DFT results

Mg4Zn3O7 (#160) by DFT (PBE) => volume per atom 10 Å³/atom